[BEEF-vdW] orthorhombic Pt2Co4MoTa (Amm2, No. 38), neutral Pt antisite on the Ta site, 32-atom cell: electronic density of states near the Fermi level (within about 0.4 eV) = 0.912 states/eV per atom, near-E_F spin polarization = -22.63 %, total spin moment per cell = 14.52 Bohr magnetons, largest atomic spin magnetic moment = 1.212 Bohr magnetons
[PBEsol] hexagonal InSc4C2S (P-6m2, No. 187): C33 = 202.3 GPa, C44 = 54.22 GPa, Voigt-Reuss-Hill Poisson ratio ν_VRH = 0.233, v_L (polycrystal) = 6.630 km s⁻¹, speed of sound (shear waves, polycrystal) = 3.911 km s⁻¹, Debye characteristic temperature from elastic data = 506.2 K
[BEEF-vdW] triclinic SnSi3 (P1, No. 1) (remark: doubtful: it includes the strain energy of another functional's geometry): ΔE_mix vs. P43212 Si and P43212 Sn = 112.4 meV per atom
[r2SCAN] TiRu6Si5 (C2/m), neutral Si vacancy (site 3 of 3), 36-atom cell: mean outward relaxation of the nearest neighbours around the defect = 0.048 Å, largest displacement of a host atom = 0.102 Å
[r2SCAN+SOC] tetragonal Ru4VSc3 (P4/mmm, No. 123) (remark: doubtful: it includes the strain energy of another functional's geometry): formation energy = -0.56 eV atom⁻¹
[HSE06] monoclinic B3NPAs (Cm, No. 8), (0 1 0)-oriented surface, 7.4 Å film: calculated electronic band gap = 1.98 eV
[HSE06] cubic CdBa (Pm-3m, No. 221), (1 1 0)-oriented surface, 14.7 Å film (remark: doubtful: it includes the strain energy of another functional's geometry): surface energy per unit area = 0.41 J m⁻²
[LDA] triclinic Ge2Bi3SbTe8 (P1, No. 1), neutral Ge antisite on the Te site (site 8 of 8), 28-atom cell, from the pure elements: ΔE_f = 1.76 eV
[vdW-DF3-opt2] monoclinic ZnMg5Hg2Cd2Se10 (Pm, No. 6) (remark: doubtful: it includes the strain energy of another functional's geometry): excess enthalpy over a mechanical mixture of R3m CdHgZn3Se5 and R3m CdHgMg3Se5 = 3.927 meV per atom
[r2SCAN] cubic CoLaSrH6 (F-43m, No. 216): electronic density of states near the Fermi level (within about 0.4 eV) = 0.047 states/eV per atom, near-E_F spin polarization = 0.15 %, largest atomic spin magnetic moment = 1.465 Bohr magnetons
[r2SCAN] Pb3CdSeTe3 (Cm), (010) surface, 6.6 Å film: conduction band minimum below the vacuum level = 4.10 eV
[PET-MAD-S 1.6 (machine-learned potential)] cubic LiRu2Nb (Fm-3m, No. 225): mean atomic volume = 14.1 Å^3/atom
[HSE06] monoclinic NiIr2Ge4 (C2/m, No. 12), (1 1 0)-oriented surface, 10.1 Å film: calculated electronic band gap = 0.00 eV
[r2SCAN] orthorhombic Ni2La3N3SbP (Cmcm, No. 63): avg. NN distance (Sb) = 2.084 Å
[PBEsol] tetragonal GaCuPd (I4mm, No. 107), (1 0 0)-oriented surface, 6.2 Å film: electronic density of states near the Fermi level (within about 0.2 eV) = 0.467 states/eV per atom
[PBEsol] PdGaAl (I4mm), Zn substituting for Ga, 1 in 9: electronic density of states near the Fermi level (within about 0.4 eV) = 0.238 states/eV per atom
[rVV10] triclinic Mo3TiSe5Te3 (P1, No. 1), neutral Mo vacancy defect (site 1 of 3), 24-atom cell, from the pure elements: ΔE_f = 3.54 eV
[r2SCAN] orthorhombic NiCoSi (Pnma, No. 62), Pd on the Si site, 1 in 8 (remark: doubtful: it includes the strain energy of another functional's geometry): substitutional energy = 1.73 eV
[DSH] In5Ga3P3As5 (Pmm2): calculated maximum bandgap in the neighbourhood of the Fermi energy = 0.954 eV, calculated gap between the highest occupied and lowest unoccupied levels = 0.954 eV
[PBEsol+SOC] trigonal CoLaPoO6 (P312, No. 149), (11-20)-oriented surface, 5.2 Å film: magnetization M = 0.22 μB/atom
[PBEsol] rhombohedral BeK2GeCl6 (R3, No. 146): G_H = 3.14 GPa, Hill-averaged Young's modulus = 8.35 GPa, C11 = 16.65 GPa, C12 = 8.47 GPa, C13 = 5.96 GPa, C33 = 7.30 GPa
[HSE06] trigonal NbAlCN (P3m1, No. 156): calculated electronic band gap = 0.00 eV
[HSE06] tetragonal Cr3V5 (P4/mmm, No. 123), (1 1 0)-oriented surface, 8.2 Å film: workfunction = 4.91 eV
[AM05] rutile GeO2 (P42/mnm, No. 136), Au on the Ge site, 1 in 8 (remark: doubtful): total spin moment per cell = 0.500 Bohr magnetons, largest atomic spin magnetic moment = 0.210 Bohr magnetons